First-principles data

When Co1 Mg1 Sc3 [P21/m, #11] is calculated with r2SCAN, the orbital-resolved DOS at E_F for Sc 3d (eV⁻¹ per Sc atom) is 0.82 and the orbital-resolved DOS at E_F for Co 3d (eV⁻¹ per Co atom) is 0.34. We ran r2SCAN on Sr3Nb2O7 [I4/mmm] and found that its orbital-resolved DOS at E_F for Sr 4d (eV⁻¹ per Sr atom) is 0.049, its orbital-resolved DOS at E_F for Nb 4d (eV⁻¹ per Nb atom) is 1.01 and its orbital-resolved DOS at E_F for O 2p (eV⁻¹ per O atom) is 0.048. We ran r2SCAN on LaPt3In3 [P63/m] and found that its orbital-resolved DOS at E_F for La 5d (eV⁻¹ per La atom) is 0.63, its orbital-resolved DOS at E_F for La 4f (eV⁻¹ per La atom) is 0.080, its orbital-resolved DOS at E_F for Pt 5d (eV⁻¹ per Pt atom) is 0.26, its orbital-resolved DOS at E_F for In 5s (eV⁻¹ per In atom) is 0.094 and its orbital-resolved DOS at E_F for In 5p (eV⁻¹ per In atom) is 0.43. We ran r2SCAN on Pd9 Sb1 Si2 [P4/mmm, #123] and found that its orbital-resolved DOS at E_F for Pd 4d (eV⁻¹ per Pd atom) is 0.22, its orbital-resolved DOS at E_F for Si 3p (eV⁻¹ per Si atom) is 0.26, its orbital-resolved DOS at E_F for Sb 5s (eV⁻¹ per Sb atom) is 0.054 and its orbital-resolved DOS at E_F for Sb 5p (eV⁻¹ per Sb atom) is 0.55. When Cu2 Ir1 Ni3 [Fddd, #70] is calculated with r2SCAN, the orbital-resolved DOS at E_F for Ni 3d (eV⁻¹ per Ni atom) is 1.10, the orbital-resolved DOS at E_F for Ir 5d (eV⁻¹ per Ir atom) is 0.90 and the orbital-resolved DOS at E_F for Cu 3d (eV⁻¹ per Cu atom) is 0.21. We ran r2SCAN on Au4 Ca2 Zn5 [Fmmm, #69] and found that its orbital-resolved DOS at E_F for Ca 3d (eV⁻¹ per Ca atom) is 0.58, its orbital-resolved DOS at E_F for Au 5d (eV⁻¹ per Au atom) is 0.060 and its orbital-resolved DOS at E_F for Zn 3d (eV⁻¹ per Zn atom) is 0.008. We ran r2SCAN on Fe3 Ni4 Pt4 [Immm, #71] and found that its orbital-resolved DOS at E_F for Fe 3d (eV⁻¹ per Fe atom) is 0.59, its orbital-resolved DOS at E_F for Ni 3d (eV⁻¹ per Ni atom) is 1.01 and its orbital-resolved DOS at E_F for Pt 5d (eV⁻¹ per Pt atom) is 0.31. We ran r2SCAN on Ho [Fm-3m] and found that its orbital-resolved DOS at E_F for Ho 5d (eV⁻¹ per Ho atom) is 1.23. We ran r2SCAN on Nb3 Rh1 V2 [Cmmm, #65] and found that its orbital-resolved DOS at E_F for Nb 4d (eV⁻¹ per Nb atom) is 0.43, its orbital-resolved DOS at E_F for V 3d (eV⁻¹ per V atom) is 0.82 and its orbital-resolved DOS at E_F for Rh 4d (eV⁻¹ per Rh atom) is 0.35. We ran r2SCAN on Mg1 Sc1 Zr2 [Pmm2, #25] and found that its orbital-resolved DOS at E_F for Sc 3d (eV⁻¹ per Sc atom) is 0.81 and its orbital-resolved DOS at E_F for Zr 4d (eV⁻¹ per Zr atom) is 0.87. We ran r2SCAN on Co2 Ir1 W1 [Ama2, #40] and found that its orbital-resolved DOS at E_F for W 5d (eV⁻¹ per W atom) is 0.44, its orbital-resolved DOS at E_F for Co 3d (eV⁻¹ per Co atom) is 0.64 and its orbital-resolved DOS at E_F for Ir 5d (eV⁻¹ per Ir atom) is 0.45. We ran r2SCAN on Pt6 Rh1 Zn1 [P4/mmm, #123] and found that its orbital-resolved DOS at E_F for Rh 4d (eV⁻¹ per Rh atom) is 1.50, its orbital-resolved DOS at E_F for Pt 5d (eV⁻¹ per Pt atom) is 0.96 and its orbital-resolved DOS at E_F for Zn 3d (eV⁻¹ per Zn atom) is 0.011. We ran r2SCAN on Eu1 Ga3 Mg1 [I-4m2, #119] and found that its orbital-resolved DOS at E_F for Eu 5d (eV⁻¹ per Eu atom) is 0.36, its orbital-resolved DOS at E_F for Eu 4f (eV⁻¹ per Eu atom) is 0.45, its orbital-resolved DOS at E_F for Ga 4s (eV⁻¹ per Ga atom) is 0.023 and its orbital-resolved DOS at E_F for Ga 4p (eV⁻¹ per Ga atom) is 0.22. When In1 Rh1 Zn2 [I-4m2, #119] is calculated with r2SCAN, the orbital-resolved DOS at E_F for Rh 4d (eV⁻¹ per Rh atom) is 0.50, the orbital-resolved DOS at E_F for Zn 3d (eV⁻¹ per Zn atom) is 0.009, the orbital-resolved DOS at E_F for In 5s (eV⁻¹ per In atom) is 0.041 and the orbital-resolved DOS at E_F for In 5p (eV⁻¹ per In atom) is 0.33. We ran r2SCAN on TaNb5Ir2 [P-4m2] and found that its orbital-resolved DOS at E_F for Ta 5d (eV⁻¹ per Ta atom) is 0.39, its orbital-resolved DOS at E_F for Nb 4d (eV⁻¹ per Nb atom) is 0.51 and its orbital-resolved DOS at E_F for Ir 5d (eV⁻¹ per Ir atom) is 0.30. When Au2 Zn3 [Fdd2, #43] is calculated with r2SCAN, the orbital-resolved DOS at E_F for Au 5d (eV⁻¹ per Au atom) is 0.059 and the orbital-resolved DOS at E_F for Zn 3d (eV⁻¹ per Zn atom) is 0.005.